Calculated properties

Q: What does DFT (r2SCAN) give for SrCu4Ga6 (space group P-6m2)?
A: The NN Cu–Ga separation is 2.49 Å and the NN Sr–Ga separation is 3.21 Å.

Q: What does DFT (r2SCAN) give for tetragonal Sn₃PdY (space group I4mm, tetragonal)?
A: The perceptual lightness L* is 84, the CIE a* is -1, the b* value is 2 and the colour coordinate C* (CIELAB) is 2.